AFQMC on cohesion (with the RPA's size correction) run on chalcopyrite BeSnAs2 (I-42d) finished: cohesive energy from auxiliary-field quantum Monte Carlo = 3.483 eV atom⁻¹, correlation fraction of the cohesive energy (E_coh^corr/E_coh) = 48 %